Compound	Space group	Case	Theory	N(E) within ~0.2 eV of EF [states/eV per atom]
Ge1 Pt4 Si1	C2/m	at 6 GPa	DFT (r2SCAN)	0.232